First-principles data

We ran r2SCAN+D3(BJ) on GeSiC2 in #187 (+1% uniaxial deformation along [0001]) and found that its lowest optical phonon frequency at Γ (imaginary shown as negative) is 44.49 cm⁻¹, its average high-frequency dielectric constant is 7.570 and its polarization-averaged long-wavelength refractive index is 2.751. When Heusler TiFe2Sn in Fm-3m (-2.4% biaxial strain in the (001) plane) is calculated with r2SCAN, the lowest optical phonon frequency at Γ (imaginary shown as negative) is 230.4 cm⁻¹. We ran EAM (force field) on PdFe in #187 and found that its lowest optical phonon frequency at Γ (imaginary shown as negative) is 103.9 cm⁻¹. When trigonal selenium (-0.75% uniaxial deformation along [11-20]) is calculated with PBE+D3(BJ), the lowest optical phonon frequency at Γ (imaginary shown as negative) is 126.1 cm⁻¹. When SnSi3Ge4 in #215 is calculated with LDA, the lowest optical phonon frequency at Γ (imaginary shown as negative) is 69.73 cm⁻¹. We ran PBE on NaSnP in P63mc (+2% biaxial strain in the (10-10) plane) and found that its lowest optical phonon frequency at Γ (imaginary shown as negative) is 26.47 cm⁻¹. When hexagonal molybdenum phosphide is calculated with PBE, the lowest optical phonon frequency at Γ (imaginary shown as negative) is 396.7 cm⁻¹. When CdZnTe2 in P3m1 (+1% biaxial strain in the (0001) plane) is calculated with BLYP, the lowest optical phonon frequency at Γ (imaginary shown as negative) is 38.06 cm⁻¹.